Q: What does r²SCAN+rVV10 give for the reaction O-H* + HfCp(NMe2)3 → O-Hf(C5H5)(NMe2)2* + HNMe2 (HfCp(NMe2)3 = (cyclopentadienyl)tris(dimethylamido)hafnium) at a full inhibitor layer of acetic acid (bound by AcOH + OH* → C2H3O2* + H2O; 3.4 per nm²) on amorphous SiO2 surface bearing 4.1 OH groups per nm² (cell footprint 1.45 nm²) (remark: not checked against measurements; one patch of a glass that a learned potential made; the slab has a lower form)?
A: The ΔE, separated reactants → adsorbed products is -0.30 eV and the energy of the separated products relative to the separated reactants is -0.39 eV.

Q: What does optB88-vdW//r²SCAN+rVV10 give for the reaction Hf(OtBu)4 → Hf(OtBu)3* + OtBu* (Hf(OtBu)4 = tetrakis(tert-butoxo)hafnium) on bare (110) face of tungsten (cell footprint 1.48 nm²) (remark: not checked against measurements)?
A: The E(adsorbed products) − E(separated reactants), with the surface annealed is -3.26 eV.

Task: estimate the RPBE//rev-vdW-DF2 result for dissociation of adsorbed Al(CH3)2ClI into Al(CH3)2Cl* and I* on Al-terminated Al3Ti(110) (remark: this method puts whole depositions too far uphill; an adsorbate has partly split).
Answer: Δ_rE for separately adsorbed species 0.17 eV

Task: estimate the rev-vdW-DF2 result for the reaction ZrI4* + Si* → ZrI3* + SiI* on Si-terminated ZrSi2(021) (axes c < a < b) (remark: this method puts whole depositions too far uphill).
Answer: Δ_rE for separately adsorbed species -0.40 eV

Q: What does rev-vdW-DF2 give for *SiCl2 → *SiCl + *Cl on CO*-precovered Rh(111), 7.9 CO* nm⁻² (1.01 nm² of surface per periodic cell) (remark: not checked against measurements)?
A: The Δ_rE for separately adsorbed species is 0.00 eV.

Q: What does optB88-vdW//rev-vdW-DF2 give for the reaction tmm* → CH2C(CH)CH2* + H* on Al-terminated θ-CuAl2(001) (tmm: trimethylenemethane) (remark: not checked against measurements; the surface itself rearranges)?
A: The Δ_rE for separately adsorbed species is 0.67 eV.

Task: estimate the RPBE//rev-vdW-DF2 result for H2(ads) → 2 H(ads) on Mo(110) with 10.7 preadsorbed H atoms per nm² (1.12 nm² of surface per periodic cell) (remark: not checked against measurements; it may split as it lands).
Answer: Δ_rE for separately adsorbed species -1.05 eV

Task: estimate the r²SCAN+rVV10 result for the reaction Mg (adatom) + In (top layer) → Mg (top layer) + In (adatom) (an adatom's exchange into the top layer) on clean InAs(110) (1.57 nm² cell) (remark: not checked against measurements).
Answer: reaction energy (ΔE_rxn) -0.71 eV

Task: estimate the RPBE//r²SCAN+rVV10 result for the reaction toluidine → C7H8N* + H* (by C-H scission; toluidine = p-toluidine) on bare (0001) face of ruthenium (cell footprint 1.01 nm²) (remark: not checked against measurements).
Answer: ΔE, separated reactants → adsorbed products -0.54 eV

Q: What does r²SCAN+rVV10//rev-vdW-DF2 give for CH3CCHCCH* → CH3CCHC* + CH* on Ni/Si-terminated NiSi(111) (remark: not checked against measurements)?
A: The Δ_rE for separately adsorbed species is 0.28 eV.

Q: What does r²SCAN+rVV10//rev-vdW-DF2 give for OOH* → O2* + H* on Cu(111) (remark: not checked against measurements)?
A: The Δ_rE for separately adsorbed species is 0.37 eV.

Task: estimate the optB88-vdW//rev-vdW-DF2 result for the reaction SiCl2I* → SiClI* + Cl* on Si-terminated tetragonal MoSi2(112) (remark: not checked against measurements).
Answer: Δ_rE for separately adsorbed species -0.32 eV

Q: What does optB88-vdW//rev-vdW-DF2 give for NO_ads → N_ads + O_ads on the (211) surface of iridium (remark: not checked against measurements)?
A: The Δ_rE for separately adsorbed species is -1.33 eV.

Q: What does HSE06-D3(BJ)//r²SCAN+rVV10 give for the reaction O-AlMe2* + H2O → O-AlMe(OH)* + CH4 (co-reactant's ligand exchange; following O-H* + AlMe3 → O-AlMe2* + CH4; the grafted Al is bonded to one O and one OH of the surface) on amorphous InGaZnO4 with 6.9 OH groups per square nanometer (cell cross-section 1.16 nm² parallel to the surface) (remark: not checked against measurements; one patch of a glass that a learned potential made; other bonds change too)?
A: The overall reaction energy, from separated reactants to separated products is -0.61 eV, the E_rxn with the gaseous product still adsorbed, relative to the separated reactants is -0.79 eV and the desorption energy of the gas-phase product is 0.17 eV.

Task: estimate the rev-vdW-DF2 result for the reaction Ta(NH)Cl2* → Ta(NH)Cl* + Cl* on N-terminated ε-TaN(10-11) (remark: this method puts whole depositions too far uphill).
Answer: Δ_rE for separately adsorbed species -0.12 eV

Q: What does RPBE//r²SCAN+rVV10 give for the etch step (*Si)(*SiH)2SiH + H(g) → (*SiH)2SiH2 + *Si• (H• breaking the Si-Si back bond) on H-covered Si(110) with one adatom bound to each topmost Si (computational cell spanning 1.25 nm² in the surface plane) (remark: not checked against measurements)?
A: The product energy relative to the separated reactants is -0.88 eV.